otherwise H-covered Si(001)-2×1, reaction Al(CH3)3(g) → Al(CH3)2* + CH3* (dissociative adsorption) at the two atoms of one dimer (bare Si and bare Si), 2.36 nm² cell by rev-vdW-DF2//r²SCAN+rVV10 (remark: not checked against measurements) => reactant adsorption energy (negative if bound) -0.84 eV, reaction energy ΔEr with respect to the isolated reactants -2.56 eV
clean Si(001)-(2×1) with a top layer of Ge, reaction SiH4(g) → SiH3* + H* (dissociative adsorption) at the two atoms of one dimer (bare Ge and bare Ge), in-plane supercell area 2.36 nm² by rev-vdW-DF2//r²SCAN+rVV10 (remark: not checked against measurements) => adsorption energy before reaction (negative if bound) -0.30 eV, energy of reaction, from isolated reactants to product -1.28 eV
Ge(110) surface with each topmost Ge atom bonded to one H atom, etch step (*Ge)(*GeH)GeF2 + HF(g) → (*Ge)GeF3 + *GeH2 (HF breaking the Ge-Ge chain bond; once the site has reacted with 1 HF), A_cell = 1.36 nm² by r²SCAN+rVV10 (remark: not checked against measurements) => reactant adsorption energy (negative if bound) -0.38 eV, ΔE_rxn from isolated reactants to product 0.01 eV
hydroxylated α-Al2O3(0001) surface (15.3 bridging OH nm⁻²), reaction O-H* + WF6 → O-WF5* + HF (first ligand exchange), in-plane supercell area 1.37 nm² by HSE06-D3(BJ)//r²SCAN+rVV10 (remark: not checked against measurements) => adsorption energy before reaction (negative if bound) -0.83 eV, ΔE_rxn from the separated reactants to the separated products -0.76 eV, reaction energy ΔE, separated reactants → separated products, at the most favorable site found -0.82 eV, product-complex energy relative to the separated reactants (products adsorbed, not yet desorbed) -1.43 eV, energy cost of desorbing the gaseous product from the surface 0.68 eV